Q: What does r²SCAN molecular dynamics give for the recoil ejection of AlF from the surface of clean Al(110) surface after addition of 8.9 F/nm² (AlF with its shared ligands kicked outward normal to the surface, its Al bonded to 7 surface Al atoms and its F atoms making 1 bonds to surface Al, Al 4.31 Å under the uppermost atom, 0.90 nm², 0 K, one run at 6.032 eV recoil)?
A: The magnetic moment within the AlF's atomic spheres (at 10.34 fs) is 0.00 μB, the magnetic moment within the AlF's atomic spheres (at 25.31 fs) is 0.00 μB, the magnetic moment within the AlF's atomic spheres (at 43.96 fs) is 0.00 μB, the magnetic moment within the AlF's atomic spheres (at 69.39 fs) is 0.00 μB, the magnetic moment within the AlF's atomic spheres (at 102.06 fs) is 0.00 μB and the magnetic moment within the AlF's atomic spheres (at 144.56 fs) is 0.00 μB.